DFT results

hybrid DFT (HSE06) gives RuTaTi$_{4}$ (010) in C2/m, monoclinic (6.7 Å slab) (remark: doubtful: it includes the strain energy of another functional's geometry) a surface energy of 2.34 J/m2.